DFT results

TiNbN2 (space group I41/amd), (001) surface plane, 8.6 Å thick film
functional: r²SCAN
average nearest-neighbour interatomic distance: 2.114 Å
film thickness t from the outermost nuclear positions: 6.806 Å
shortest interatomic distance d_min: 2.028 Å

FeCoNi2B2 (space group Fmm2), (110) surface plane, 7.2 Å thick film
functional: PBEsol
workfunction: 4.71 eV

In2Al3GaSe4S2, 2D sheet
functional: PBE
CBM depth below vacuum: 4.09 eV

SrZn2Sb2 (space group P-3m1), neutral Sb vacancy, 30-atom supercell, elemental reference states
functional: PBEsol
energy of formation: 2.24 eV

ordered Ga0.2Al0.8P (space group I-4m2), (100) surface plane, 7.8 Å thick film
functional: revPBE+D3(BJ)
remark: doubtful: it includes the strain energy of another functional's geometry
γ_surf: 1.24 J/m2

Cu3RhCo2Al6 (space group Cmmm)
functional: LDA
calculated band-gap energy: 0.00 eV

TaMoN2 (space group P-6)
functional: r²SCAN
average DOS within approximately ±0.4 eV of the Fermi level: 0.496 states/eV per atom

V2Cl2FBr3, 2D sheet
functional: r²SCAN+rVV10
total magnetic moment per atom: 0.50 Bohr magnetons per atom

GaP (space group R-3m), neutral Ga-on-P antisite defect, +0.75% biaxial (0001) strain, 28-atom supercell, Ga-rich conditions
functional: optB88-vdW
remark: doubtful: it includes the strain energy of another functional's geometry
energy of formation: 1.23 eV

InGaNAs (space group R3m), neutral Ga-on-As antisite defect, supercell of 28 atoms
functional: PBEsol
mean radial displacement of the defect's first coordination shell (positive outward): -0.013 Å
largest displacement of a host atom: 0.117 Å

CuPt-ordered Ga2PAs (space group R3m), (11-20) surface, 4.0 Å film
functional: PBE
ionization potential: 5.40 eV

RbAgO (space group I4/mmm), Co substituting for Ag, 1 in 12
functional: PBE0
remark: doubtful
calculated largest spacing between adjacent energy levels near the Fermi level: 2.893 eV
M_tot per cell: 2 Bohr magnetons

Ni4AgCuSnSb (space group I-4m2)
functional: PBE
average DOS within approximately ±0.4 eV of the Fermi level: 0.538 states/eV per atom

Au (space group Fm-3m), (111) surface plane, 11.8 Å thick film
functional: PBE
remark: doubtful: it includes the strain energy of another functional's geometry
γ_surf: 0.90 J/m2
measured: Au (fcc, Fm-3m): mean surface energy 1.4 J/m²

rock salt MgO, (001) surface plane, 8.3 Å thick film
functional: HSE06@PBE
calculated minimum direct band gap: 5.198 eV
measured: bulk MgO (rocksalt, Fm-3m): band gap 7.5 eV (direct)

MnFeNi (space group P3m1), (11-20) surface, 6.1 Å film
functional: PBEsol
remark: doubtful
workfunction: 4.54 eV